Computed values

| Crystal | Symmetry | Case | Method | Remark | Result |
|---|---|---|---|---|---|
| Ga₂AlNAs₂ | P3̄m1 | at the lattice parameters of In₂AlNAs₂ | r2SCAN+D3(BJ) | - | D(E) averaged from about 0.2 eV below to about 0.2 eV above E_F 0.386 states/eV per atom |
| Ta₃NbO₁₀ | Cm | biaxial ε_∥ = -1.6%, (001) plane | HSE06 | - | maximum distance from O to its first-shell neighbors 2.219 Å; strain perpendicular to the (001) plane 1.054 % |
| Zr₂PtNi₃Si₄ | P4̄m2 | - | r2SCAN | - | V/N 14.1 A^3/atom |
| BaSrNH | Cm | biaxial ε_∥ = -2%, (010) plane | PBEsol | - | strain energy per atom 4.118 meV atom⁻¹; mean in-plane normal stress in the tension-positive convention -1.540 GPa |
| Co3Si | P63/mmc | +3% uniaxial strain along [1-100] | r2SCAN | - | mean ε_trans -0.729 % |
| Mo3Pt2Cu3 | R32 | - | MACE-MPA-0 (machine-learned potential) | - | K_0 240 GPa |
| HfPo | P6₃/mmc | - | WC | without LO-TO splitting | highest phonon wavenumber at q = 0 (without LO–TO splitting) 133 cm^-1 |
| LiInC | P6₃/mmc | - | HSE06@PBE | - | calculated min. direct gap 0.901 eV |
| Pd₅NiGe₄ | Pm | - | SevenNet-l3i5 (machine-learned potential) | - | formation energy from the elements -0.43 eV/atom |
| Sc₅GaAs₆ | P4/mmm | - | PBEsol | - | V/N 19.9 A^3/atom |
| KTlAu₂I₄ | I222 | - | GAM | - | hole effective mass (harmonic mean over directions) 1.338 m_0 |
| Ge₄SiC | P3m1 | at a pressure of 10 GPa | rSCAN | - | D(E) averaged from about 0.2 eV below to about 0.2 eV above E_F 0.135 states/eV per atom |
| C7H8O2S | P-1 | - | r2SCAN+D3(BJ) | - | formation energy from the elements -0.26 eV/atom |
| PdNiPtSi₂ | Pmc2₁ | biaxial ε_∥ = -1.2%, (100) plane | PBEsol | - | D(E) averaged from about 0.2 eV below to about 0.2 eV above E_F 0.144 states/eV per atom; strain energy per atom 2.392 meV atom⁻¹; mean in-plane normal stress in the tension-positive convention -2.386 GPa |
| KNiGaF₆ | P312 | - | PBEsol+U | - | calculated bandgap 5.09 eV |
| InGa₃AsBi₃ | Amm2 | - | BEEF-vdW | - | formation energy from the elements -0.04 eV/atom |
| Pt₄CoRhCu₈ | P2/m | - | LDA | - | net magnetic moment μ 0.14 Bohr magnetons per atom |
| TiNi₃Au₂ | Cmmm | - | PET-OMat-S (machine-learned potential) | - | V/N 13.7 A^3/atom |
| Fe₅GaGe₂ | I4/mmm | - | PBEsol+SOC | - | D(E) averaged from about 0.2 eV below to about 0.2 eV above E_F 0.568 states/eV per atom; largest on-site spin moment 2.378 Bohr magnetons; largest orbital moment magnitude on any atom 0.054 Bohr magnetons |
| platinum tetrafluoride | I4₁md | -0.75% uniaxial deformation along [110] | PET-OMAD-S (machine-learned potential) | - | strain energy per atom -1.125 meV atom⁻¹; uniaxial stress σ (positive in tension) 0.106 GPa |
| FeTl₃ | P4₂/mnm | - | PBEsol | - | calculated bandgap 0.00 eV |
| Pb₂CuInO₃S | P4/nmm | - | HSE06 | - | density ρ 8.549 g/cm3; mean nearest-neighbour (NN) spacing 2.267 Å; a-axis lattice constant 4.133 Å; lattice constant c 15.30 Å; first-shell ⟨d⟩ at the Pb site 2.510 Å |
| GdYO₄ | Cm | - | HSE06 | - | net magnetic moment μ 1.17 Bohr magnetons per atom |
| CaAl2ZrO6 | R3 | - | RPA@r2SCAN | - | formation energy from the elements -3.42 eV/atom |
| Mn₂PtPdNi₂ | P4/mmm | at a pressure of 2 GPa | r2SCAN | - | D(E) averaged from about 0.2 eV below to about 0.2 eV above E_F 0.555 states/eV per atom; spin polarisation near the Fermi level -43.75 %; largest on-site spin moment 3.941 Bohr magnetons; orbital contribution to the magnetic moment of the most magnetic element 0.010 Bohr magnetons |
| Mg₆Si₂NF | Fm3̄m | biaxial ε_∥ = -0.8%, (111) plane | HSE06 | - | calculated bandgap 0.00 eV |
| aluminum telluride | Imm2 | - | PBEsol | - | Debye temperature from elastic constants 198.2 K |
| HfBr₂Cl | Amm2 | - | r2SCAN+D3(BJ) | - | V/N 29.2 A^3/atom |
| rutile vanadium dioxide | P4₂/mnm | under +4.5% shear between [001] and [100] | PBEsol+U | - | τ_shear 5.647 GPa |
| CsCl-type TaRu | - | - | OFR2 | - | R at 589 nm 47.24 %; RI at 589 nm 4.178; optical extinction coefficient at a wavelength of 589 nm 2.206; RI at 193 nm 1.383; optical extinction coefficient at a wavelength of 193 nm 3.231 |
| PbMgS₂ | I4̄2d | - | PBEsol | - | hole effective mass (harmonic mean over directions) 0.764 m_0 |
| CrV₂MoN₄ | P3m1 | ordered P3m1 structure with 4% unlike-atom pairs | PBEsol | - | calculated bandgap 0.00 eV |